[r2SCAN+rVV10] As₂Se₃ (space group C2/m), Nb substituting for As (Nb_As), on the 4i site with 6 Se neighbours at a mean 2.68 Å: shortest Nb–As separation, defect charge -2 = 2.59 Å, off-center distance of the Nb dopant, charge state -2 = 0.62 Å